Calculated properties

At the DFT (r2SCAN) level, an O atom (bonded to 1 In, 1 Ga and 1 Zn; 3.56 Å from the defect) at an O vacancy (charge 0; the missing O was bonded to 2 In, 1 Ga and 1 Zn; nearest metals Ga at 1.5 Å, Zn at 2.2 Å, In at 2.3 Å, In at 2.8 Å and Ga at 3.3 Å) in amorphous InGaZnO4 (cooled at 270 K/ps) (remark: such values missed their lab check; a learned potential made the glass) shows an oxygen-17 quadrupolar coupling C_Q of 5.04 MHz and an asymmetry parameter of the nuclear quadrupole interaction of 0.32.